Simulation summary

Within MPB, on r2SCAN+rVV10 with the gap of HSE06, Bi₂GeTeO₈ (P-1) is found to have a shortest wavelength with anomalous dispersion in a waveguide of 589 nm.
Within MPB, on r2SCAN with the gap of HSE06, Lu₂Mg₂BeHfTi₂O₁₂ (I4₁/acd) is found to have a shortest wavelength with anomalous dispersion in a waveguide of 594 nm.
2H-stannic sulfide was studied in MPB, on r2SCAN with the gap of HSE06, where its shortest wavelength with anomalous dispersion in a waveguide equals 662 nm.
beryllium diboride (F-43m) (gap: HSE06) was studied in MPB, on r2SCAN with the gap of HSE06, where its shortest wavelength with anomalous dispersion in a waveguide equals 927 nm.
lanthanum metaborate (Cc) was studied in MPB, on r2SCAN with the gap of HSE06, where its shortest wavelength with anomalous dispersion in a waveguide equals 513 nm.
ordered Ba₀.₅Sr₀.₅TiO₃ (P4/mmm) was studied in MPB, on r2SCAN with the gap of HSE06, where its shortest wavelength with anomalous dispersion in a waveguide equals 701 nm.
Within MPB, on r2SCAN+rVV10 with the gap of HSE06, MgBe₇Te₈ (C2) is found to have a shortest wavelength with anomalous dispersion in a waveguide of 635 nm.
Be2Ga6Sn3B2O20 (P-1) was studied in MPB, on r2SCAN with the gap of HSE06, where its shortest wavelength with anomalous dispersion in a waveguide equals 576 nm.
Within MPB, on r2SCAN with the gap of HSE06, Mg3Be12Al2N12 (P-31m) is found to have a shortest wavelength with anomalous dispersion in a waveguide of 496 nm.
Within MPB, on r2SCAN with the gap of HSE06, LiAlP2S6 (P-31c) is found to have a shortest wavelength with anomalous dispersion in a waveguide of 602 nm.
B₂₂P₃SeS₃ (P-3m1) was studied in MPB, on r2SCAN with the gap of HSE06, where its shortest wavelength with anomalous dispersion in a waveguide equals 508 nm.
ZrS3 (P21/m) was studied in MPB, on r2SCAN+rVV10 with the gap of HSE06, where its shortest wavelength with anomalous dispersion in a waveguide equals 806 nm.
Within MPB, on r2SCAN with the gap of HSE06, vaterite lutetium orthoborate (C2/c) is found to have a shortest wavelength with anomalous dispersion in a waveguide of 500 nm.
Within MPB, on r2SCAN with the gap of HSE06, LiMg₂Be₈AlN₈ (C2/m) is found to have a shortest wavelength with anomalous dispersion in a waveguide of 497 nm.
Y₃AlS₆ (Cmc2₁) was studied in MPB, on r2SCAN with the gap of HSE06, where its shortest wavelength with anomalous dispersion in a waveguide equals 685 nm.
ThSeS (F-43m) was studied in MPB, on r2SCAN with the gap of HSE06, where its shortest wavelength with anomalous dispersion in a waveguide equals 694 nm.